otherwise H-passivated Si(001)-(2×1) surface, band of the symmetric Si-H stretch of SiH3 bonded to Ge (one mode per cell) at the reacting site after the step SiH3Cl(g) → SiH3* + Cl* (at the two atoms of one dimer (bare Ge and bare Ge)), slab model with a cell area of 2.4 nm² by rev-vdW-DF2 (remark: not checked against measurements; the product may have lower forms) -> IR intensity per cell from the dynamic dipole normal to the surface 15 km/mol
hydroxylated α-cristobalite SiO2(101) (single silanols, 4.9 OH/nm²), band of the antisymmetric Si-O stretch of O bonded to two Si (mixed with the rock of CH3 bonded to N; one mode per cell) at the reacting site after the step O-H* + SiMe2(NMe2)2 → O-SiMe(NMe2)2* + CH4, slab model with a cell area of 1.6 nm² by r2SCAN+rVV10 (remark: not checked against measurements; the product may have lower forms) -> IR intensity per cell from the dynamic dipole normal to the surface 240 km/mol
Ge(100)-(2×1) with coadsorbed OH and H (one pair per dimer, all OH along one edge of the dimer row), band of the symmetric C-H stretch of CH3 bonded to C (3 modes per cell) at the reacting site after the step O-H* + Hf(NEtMe)4 → O-Hf(NEtMe)3* + HNEtMe, slab model with a cell area of 1.3 nm² by r2SCAN+rVV10 (remark: not checked against measurements; this method's intensities are noisy on Si and Ge, and weak ones by twofold or more; the product may have lower forms) -> IR intensity per cell from the dynamic dipole normal to the surface 7.6 km/mol
amorphous Si3N4 with 4.3 NH2/nm² and 4.3 NH/nm², band of the rock of NH2 bonded to Si (the higher in wavenumber of 2 such; one mode per cell), slab model with a cell area of 1.2 nm² by PBEsol (remark: not checked against measurements; one small patch, and a learned potential made the glass; rough, from few k-points) -> total in-plane IR intensity per cell (both components added) 330 km/mol
hydroxylated (-111) surface of monoclinic HfO2 with 2.3 terminal OH/nm² and 2.3 bridging OH/nm², band of the C-O stretch of CO bonded to Mo (the lower in wavenumber of 2 such; 2 modes per cell) at the reacting site after the step Mo(CO)6 → Mo(CO)5* + CO, slab model with a cell area of 1.3 nm² by PBEsol (remark: not checked against measurements; the product may have lower forms; rough, from few k-points) -> total in-plane IR intensity per cell (both components added) 1100 km/mol
hydroxylated α-Al2O3(0001) (15.3 bridging OH/nm²), band of the Hf-O stretch of O bonded to C and Hf (mixed with the motion of the slab's own bonds; one mode per cell) at the reacting site after the step O-H* + Hf(OMe)4 → O-Hf(OMe)3* + MeOH, slab model with a cell area of 1.4 nm² by PBEsol (remark: not checked against measurements; the product may have lower forms; less sure, as it couples to atoms that were held; rough, from few k-points) -> total in-plane IR intensity per cell (both components added) 170 km/mol